Simulation summary

We ran r²SCAN + T-matrix and Boltzmann transport on scandium on the zinc site (ScZn) in ZnO (+1 charge state, 1 × 10²⁰ defects per cm³, excluding scattering by free carriers, isotropic average) (remark: this method missed its lab check on dopants that give free carriers; the defect's scattering is probably a little low) and found that its phonon thermal conductivity at 200 K is 65.2 W/m-K, its phonon thermal conductivity at 400 K is 29.5 W/m-K and its phonon thermal conductivity at 600 K is 18.3 W/m-K.

We ran rev-vdW-DF2 on the band of the rock of NH2 bonded to Si (the highest in wavenumber of 3 such; one mode per cell) at the reacting site after the step N-H* + Hf(NEtMe)4 → N-Hf(NEtMe)3* + HNEtMe on (0001) surface of β-Si3N4 bearing 6.0 NH2 and 6.0 NH per square nanometer (1.5 nm² surface cell) (remark: not checked against measurements; the product may have lower forms) and found that its infrared intensity per cell for polarization perpendicular to the surface is 1.4 km/mol.

We ran r²SCAN+rVV10//rev-vdW-DF2 on an adlayer of atomic O on Si-terminated PtSi(011) (axes b < a < c) (1.58 nm² cell) (remark: not checked against measurements) and found that its E_f per adsorbate at 0.6 nm⁻² (average, referenced to O2(g)) is -2.82 eV.

We ran r²SCAN+rVV10 on Mg and Hf co-doped wurtzite Al0.75Sc0.25N (4.17% and 4.17% of cation sites, respectively) (unstressed, disorder represented by a single Al32Sc12Hf2Mg2N48 quasirandom cell) and found that its crystal density is 3.739 g/cc, its effective polar phonon wavenumber perpendicular to c is 614 1/cm and its effective polar phonon frequency along c is 498 1/cm.

We ran r²SCAN+rVV10//rev-vdW-DF2 on the reaction Ta((CH3)3CNH)(NH2)* + H* → Ta(NH2)* + (CH3)3CNH2* on N-terminated ε-TaN(10-11) (remark: the same calculation in rev-vdW-DF2 missed its lab check) and found that its activation energy relative to the separately adsorbed reactants is 2.34 eV.

When the electron-impact fragmentation of PF4 gas into the cation PF3⁺ and the atomic anion F⁻ is calculated with ωB97M-V//ωB97X-D3(BJ) (remark: not checked against measurements), the thermochemical threshold at 0 K is 10.37 eV.

We ran transition-state theory with Eckart tunneling on r²SCAN-D4//ωB97X-D3(BJ) on the gas-phase reaction Si(CH3)2(N(CH3)2)2 + SiF(OSiH3)3 → SiF(CH3)2(N(CH3)2) + Si(OSiH3)3(N(CH3)2) (second reactant: a molecular model of a fluoride; surface modeled: silica) (remark: not checked against measurements) and found that its log10(k∞/cm³ molecule⁻¹ s⁻¹) at 100 °C is -27.8, its log10(k∞/cm³ molecule⁻¹ s⁻¹) at 200 °C is -25.7, its log10(k∞/cm³ molecule⁻¹ s⁻¹) at 300 °C is -24.3 and its log10(k∞/cm³ molecule⁻¹ s⁻¹) at 400 °C is -23.3.

When half-Heusler BiNiMg in F-43m (single-crystalline, (001) top surface, in-plane current with I ⟂ [110], specularity parameter p = 0 at all surfaces) is calculated with r²SCAN + a Boltzmann size-effect model (remark: not checked against measurements; its bulk resistivity comes from a calculation that missed its lab check), the resistivity at 295 K for a film thickness of 5 nm is 20.6 μΩ·cm, the resistivity at 295 K for a film thickness of 10 nm is 15.6 μΩ·cm and the resistivity at 295 K for a film thickness of 20 nm is 12.7 μΩ·cm.

When the reaction HCl(g) → Cl(surface) + 1/2 H2(g) on Cl adsorbed on clean Mo(100), coverage 7.6 nm⁻² (0.79 nm² supercell) is calculated with r²SCAN+rVV10 (remark: this method missed its lab check; r2SCAN+rVV10's magnetism here may be an artefact), the mean ΔE_rxn from zero up to this coverage is -2.32 eV.

When a Zn atom (bonded to 3 O; to 4 O without the defect; 2.92 Å from the defect) at an O vacancy (charge +2; the missing O was bonded to 1 Ga and 3 Zn; nearest metals Ga at 2.1 Å, Zn at 2.4 Å, Zn at 2.4 Å, Zn at 2.6 Å and Zn at 2.9 Å) in a-In–Ga–Zn–O with cation ratio In:Ga:Zn = 1:3:6 is calculated with HSE06 on r²SCAN geometries (remark: such values missed their lab check; a learned potential made the glass; includes a lasting rearrangement of the glass), the C_Q (e²qQ/h) of ⁶⁷Zn is 41.4 MHz.

When an oxygen interstitial defect (O_i) in Ni3Si in Pm-3m (ground-state configuration, O adjacent to 1 Si and 3 Ni) is calculated with DFT-r2SCAN, the QTAIM atomic charge q(O) is -1.30 e and the QTAIM atomic basin volume of O is 8.0 Å^3.

We ran PBEsol on r²SCAN+rVV10 geometries on a substrate-free HfO2 film 5 cation layers thick, cut parallel to the (101) plane of the tetragonal P42/nmc crystal (indexing cell 3.6 Å × 3.6 Å × 5.2 Å, HF uptake of 4 per 45 Å² per side) (remark: not checked against measurements; it may have no barrier to the lower form; only metastable) and found that its surface formation energy (mean of both faces, relative to the crystal and free HF at 0 K) is -0.92 J/m^2, its E − E_ref (ref.: bulk monoclinic P21/c with isolated HF at 0 K) is -122.8 meV per cation and its E_ads per HF on the clean slab (negative if exothermic) is -1.510 eV.